Computed values

When randomly placed Al vacancies in Al3Ir (P63/mmc) (6.2 per 100 lattice sites, or 8% of the Al sites) is calculated with PBEsol (remark: the perfect host distorts too), the shortest Ir–Ir distance is 3.68 Å, the minimum Ir–Al nearest-neighbor distance is 2.34 Å and the shortest Al–Al distance is 2.58 Å.